Calculated properties

We ran DFT-r2SCAN on BaAu (Pnma) and found that its unscreened plasma frequency is 2.9 eV, its RMS Fermi speed is 0.40 ×10⁶ m/s, its logarithmic average phonon frequency ω_log is 6.3 meV, its root-mean-square phonon energy ħω_2 weighted by electron–phonon coupling is 7.5 meV, its EPC constant λ × second moment of the phonon energy ⟨ω²⟩ is 20 meV² and its energy below which phonons contribute 50% of the EPC constant λ is 6.4 meV.